Formula  Symmetry  Functional  Remark  Result
Li2HgBr2I2  P1  HSE06  -  volume 34.1 Å³/atom
orthorhombic HgZn2Te3  #44  r²SCAN  without LO-TO splitting  highest zone-center phonon frequency 179 cm-1
tetragonal TiNbGe  #139  r2SCAN+rVV10  -  density of states within about 0.2 eV of the Fermi level 0.516 states/eV per atom
tetragonal NiMgGe  #129  r2SCAN+rVV10  -  density of states within about 0.2 eV of the Fermi level 0.562 states/eV per atom